compound & space group & system & method & lattice parameter a [Å] & c lattice constant [Å] & mass per unit volume [g/cm^3] & average nearest-neighbour interatomic distance [Å] & shortest Se–X distance (X in the first shell) [Å] & longest Se bond length in the first coordination shell [Å] \\
\hline
titanium tin niobium selenide TiSn$_{2}$NbSe$_{8}$ & P3m1 & -2% biaxial strain in the (0001) plane & r2SCAN+D3(BJ) & 3.609 & 24.98 & 5.953 & 2.623 & 2.561 & 2.655 \\